Simulation summary

When the reaction Si2H6* + Cl* → SiH3SiH2* + HCl* on Si-terminated IrSi(011) (axes b < a < c) precovered with 8.9 Cl per nm² (1.57 nm² cell) is calculated with optB88-vdW//rev-vdW-DF2 (remark: the same calculation in rev-vdW-DF2 missed its lab check on clean surfaces' barriers), the activation barrier from the separately adsorbed reactants is 1.50 eV and the reverse activation barrier from the separately adsorbed products is 2.00 eV. We ran r2SCAN + transition-state theory with a kT/h prefactor on an O vacancy close to the interface of polar 4H-SiC surfaces with nitrided SiO<sub>2</sub> (0.6 Å into the amorphous SiO2 from interface 2, the C face, (000-1), of 4H-SiC against nitrided SiO2, total charge +1, reaction: among the atoms of Si-H-C, a step that breaks C-H and forms C-Si and O-H) (remark: one path at one site in one model; a more direct path may be much lower; the products have a lower arrangement; not checked against measurements) and found that its log10 of the zero-point-corrected reverse rate per second (at 125 °C) is -9.1 and its log10 of the zero-point-corrected reverse rate per second (at 400 °C) is 0.1. When the Vac<sub>Zr</sub>-P<sub>Si</sub> associate in ZrSiO<sub>4</sub> in I4<sub>1</sub>/amd, no. 141 (in its lowest form at each charge) is calculated with DD-r2SCAN (remark: not checked against measurements), the transition level above valence band (-1/-3) is 2.41 eV, the pressure coefficient of the transition level's height above the valence band (-1/-3) is 16 meV/GPa and the pressure coefficient of the transition level's depth below the conduction band (-1/-3) is 11 meV/GPa. We ran HSE06 on r2SCAN geometries on an In atom (bonded to 5 O; to 6 O without the defect; 2.90 Å from the defect) at an O vacancy holding one H (charge +1; as H on metal; the missing O was bonded to 4 In; nearest metals In at 2.1 Å, In at 2.1 Å, In at 2.5 Å, In at 2.9 Å and Zn at 3.7 Å) in a-InGaZnO (In:Ga:Zn = 10:1:1) (remark: such values missed their lab check, which had only other elements; a learned potential made the glass; the sign means little, as η is near 1) and found that its quadrupole coupling C_Q of ¹¹⁵In is -160 MHz. When an O atom (bonded to 1 In and 2 Ga; 2.25 Å from the defect) at interstitial H (charge -1; as a hydroxyl; nearest metals Ga at 2.6 Å, In at 2.6 Å, In at 2.6 Å, Ga at 3.1 Å and In at 3.2 Å) in amorphous indium-gallium oxide (1:1 In:Ga) is calculated with r2SCAN meta-GGA (remark: such values missed their lab check; a learned potential made the glass; it may ionize in a larger cell; metals trap two of the electrons, and in HSE06 such forms are almost never as stable as charge +1; includes a lasting rearrangement of the glass), the quadrupole coupling C_Q of ¹⁷O is 5.36 MHz and the field-gradient asymmetry η is 0.44. We ran r2SCAN on r2SCAN+rVV10 geometries on the reaction Si-C + HCl → Si-Cl + H-C of one molecule with one Si-C bond in amorphous hydrogenated silicon carbide (a-SiC:H) containing 42 at.% hydrogen (Si<sub>40</sub>C<sub>44</sub>H<sub>60</sub> model) (at one 1.92 Å bond picked as typical, with the attacked Si bonded to 4 C, and the leaving C to 2 H and 2 Si at angles of 103°, 109° and 120° to the bond) (remark: not checked against measurements; the glass is a bond-switching model) and found that its energy of the molecule beside the bond before it reacts (relative to the free gas and the empty glass) is 2.69 eV. We ran DD-RSH-CAM on Cd<sub>Ba</sub> in tetragonal perovskite TiBaO<sub>3</sub> (remark: the perfect host is probably unstable at 0 K; the carriers may be the host's own; a charge may not be stable) and found that its transition level above valence band (+2/0) is 1.23 eV and its transition level below conduction band (+2/0) is 3.08 eV. We ran r2SCAN+rVV10 on the etch step (*Ge)2GeF2 + HF(g) + HF(g) → (*Ge)GeF3 + *GeH + HF(g) (HF breaking the Ge-Ge back bond, with a second HF as the proton's relay; once the site has reacted with 1 HF) on Ge(100)-(2×1):H with one H per dimer atom (1.28 nm² cell) (remark: its k-points omit Γ, so the gap may be too wide) and found that its highest occupied level of the slab (before the step, relative to vacuum) is -5.26 eV, its lowest unoccupied level of the slab (before the step, relative to vacuum) is -3.79 eV and its highest occupied level of the slab (after the step, with any gaseous product gone, relative to vacuum) is -5.48 eV. We ran HSE06 hybrid DFT on the Ta<sub>Hf</sub>-Ba<sub>Hf</sub> associate in monoclinic HfO<sub>2</sub> in P2<sub>1</sub>/c, no. 14 (net spin 0 μB at charge +1 and 1 μB at charge 0) (remark: one charge is never the lowest (negative U)) and found that its transition level above valence band (+1/0) is 1.46 eV and its transition level below conduction band (+1/0) is 4.26 eV. We ran PBE0-D3(BJ)/SMD//B3LYP-D4 on H<sub>3</sub>O⁺-assisted hydrolysis of GaCl<sub>2</sub>(H<sub>2</sub>O)–NH<sub>2</sub> (a cluster mimicking GaN) at the Ga–N bond in water (3 further explicit waters, etchant at 1 mol/L, hydrolysis) (remark: this method missed its lab check; includes the metal's uptake of water; the metal may hold too few waters) and found that its Gibbs energy of the reactant complex relative to the separated reactants (25 °C) is 21.8 kJ/mol. We ran r2SCAN meta-GGA on an O atom (bonded to 2 In and 2 Zn; 3.06 Å from the defect) at an O vacancy (charge 0; the missing O was bonded to 2 In and 2 Zn; nearest metals Zn at 2.1 Å, Zn at 2.2 Å, In at 2.3 Å, In at 2.6 Å and Zn at 3.3 Å) in amorphous indium-zinc oxide (1:2 In:Zn) (remark: not checked against measurements; a learned potential made the glass; with the core hole its sign may differ) and found that its initial-state O 1s binding-energy shift (relative to its element's mean in the defect-free film) is 0.33 eV and its initial-state O 1s binding-energy shift (relative to the same atom without the defect) is -0.02 eV. We ran r2SCAN + Kubo-Greenwood on PBEsol geometries on Mo<sub>36</sub>Si<sub>54</sub>N<sub>10</sub> in the amorphous state (melt-quenched, atoms at rest) (remark: this method missed its lab check on glasses; the true value may be far higher, owing to localization; glasses richer in Si come out far too low; quenched so fast that a real film may be bonded otherwise; a learned potential made the glass) and found that its residual resistivity is 342 μΩ cm.